Computed values

We ran r2SCAN on Ru at the Σ9 symmetric tilt grain boundary with [1-10] tilt axis and (114) habit plane in fcc Ir (one solute per 1.25 nm² of GB, occupying the most loosely packed Ir site) (remark: this method missed its lab check) and found that its segregation energy from a substitutional site in bulk Ir (negative if bound) is 0.06 eV.